DFT results

Pb4SnSe3Te2 (R3m) / r2SCAN+rVV10 (remark: doubtful: it includes the strain energy of another functional's geometry) / formation energy: -0.5 eV per atom
Ni2GeSi (Pmn2_1) / PBE / formation energy: -0.4 eV per atom
CdSnPSb (R3m) / PBE / formation energy: -0.1 eV per atom
ZrMoWN3 (Cmc2_1) / BLYP (remark: doubtful: it includes the strain energy of another functional's geometry) / formation energy: -0.8 eV per atom
TiSSe (P3m1) / PBE+D3(BJ) / formation energy: -1.3 eV per atom
Cs2PO3F (Pnma) / PBEsol / formation energy: -2.5 eV per atom
ThGe2 (Cmmm) / PBEsol / formation energy: -0.7 eV per atom
WTiO4 (Cmmm) / r2SCAN / formation energy: -2.6 eV per atom
Pd2Pt2SiGe3 (Pm) / LAK (remark: doubtful: it includes the strain energy of another functional's geometry) / formation energy: -0.4 eV per atom
Li4H8O4IBr2Cl (Pm) / PBEsol / formation energy: -1.3 eV per atom
Ga4Al3Zn (Cm) / PET-MAD-S 1.6 (machine-learned potential) / formation energy: 0.0 eV per atom
La3YAl8 (P-4m2) / LDA (remark: doubtful: it includes the strain energy of another functional's geometry) / formation energy: -0.5 eV per atom